monoclinic Cu21Ir2Ag in P2/m, #10 by GFN1-xTB (tight binding) (remark: doubtful: it includes the strain energy of another functional's geometry) -> mixing enthalpy with respect to Pmmm AgCu7 and Pmmm IrCu7 -15.90 meV atom⁻¹